DFT results

Formula; Symmetry; System; Functional; Remark; Static relative permittivity; lab value
RbKH2Cl4; I422; -; r²SCAN; -; 8.4; -
RbLiSnCl6; P312; -; r2SCAN+D3(BJ); -; 5.5; -
BaMgF4; Cmc21; -; r²SCAN; -; 10.6; BaMgF4 (Cmc21): static permittivity 10 (film)
K2NbO3F; I4mm; -; r²SCAN; -; 136.7; -
Mg2PN3; Cmc21; -1% biaxial strain in the (100) plane; PBEsol; -; 9.6; -
SbInO3; Pna21; -; r²SCAN; -; 24.3; -
Li2GeSiS4; Fmm2; -; r²SCAN; -; 31.2; -
AuAsO2; P21/m; -1.6% (001) biaxial strain; PBEsol; -; 21.7; -
NaCaLuF6; P3; -; PBEsol; -; 9.2; -
BaNbSbO6; Cm; -; r²SCAN; -; 13.0; -
YLu3S8; P1; -; PBEsol; -; 12.2; -
MgBeCd4Se2Te4; C2; ε_[010] = +2%, uniaxial; PBEsol; doubtful; 10.9; -
CsBa2TaO5; Immm; keeping the RbBa2TaO5 lattice; PBEsol; -; 26.7; -
MgZn7S4O4; Cm; -; r²SCAN; -; 9.4; -
B2PAs; P-4m2; at 16 GPa; r²SCAN; -; 9.2; -
Al7P4Sb2As; P1; -; PBEsol; -; 11.9; -